Computed values

cubic CsClO<sub>4</sub> by DFT (r2SCAN) => heat of formation -0.74 eV atom⁻¹ [measured: CsClO4 (orthorhombic, Pnma): formation enthalpy = -103.86 kcal/mol (298 K)]
Na<sub>2</sub>Mo<sub>5</sub>O<sub>4</sub>N<sub>5</sub> (space group P4/mmm, #123) by DFT (PBE) => heat of formation -0.92 eV atom⁻¹
Mn<sub>6</sub>OsIr<sub>6</sub> (space group I4/mmm, #139) by DFT (r2SCAN) => heat of formation -0.37 eV atom⁻¹
Li2CoFeO4 (space group I-4m2) by DFT (r2SCAN) => heat of formation -1.73 eV atom⁻¹
PdCrF6 (space group I4/m) by r2SCAN+U => heat of formation -2.18 eV atom⁻¹
Li<sub>2</sub>CrVO<sub>4</sub> (space group R-3m, #166) by r2SCAN+U => heat of formation -2.44 eV atom⁻¹
Na<sub>4</sub>Fe<sub>5</sub>O<sub>10</sub> (space group C2/m, #12) by r2SCAN+U => heat of formation -1.71 eV atom⁻¹
ArW<sub>2</sub>Te<sub>4</sub> (space group P-3m1, #164) by r2SCAN+rVV10 => heat of formation -0.07 eV atom⁻¹
ThAl<sub>3</sub> (space group Pm-3m, #221) by DFT (r2SCAN) => heat of formation -0.30 eV atom⁻¹ [measured: ThAl3 (P63/mmc): formation enthalpy = -26.7 kcal/mol (298 K)]
Sr<sub>2</sub>ZnBi<sub>2</sub> (space group Pmmn, #59) by r2SCAN+rVV10 => heat of formation -0.85 eV atom⁻¹
Fe<sub>3</sub>Cl<sub>8</sub> (space group P-3, #147) by r2SCAN+U+rVV10 => heat of formation -1.03 eV atom⁻¹
CsTa3O12Se2 (space group P-3m1) by hybrid DFT (HSE06) => heat of formation -2.20 eV atom⁻¹
FeVO<sub>4</sub> (space group Pnma, #62) by r2SCAN+U => heat of formation -2.06 eV atom⁻¹ [measured: FeVO4 (P-1): formation enthalpy = -277.72 kcal/mol (298 K)]
ZnGaBS4 (space group I-4) by r2SCANh => heat of formation -0.75 eV atom⁻¹
CaMnF4 (space group Cmc21) by DFT (PBE) => heat of formation -3.05 eV atom⁻¹
YHfN2 (space group Fd-3m) by DFT (r2SCAN) => heat of formation -1.98 eV atom⁻¹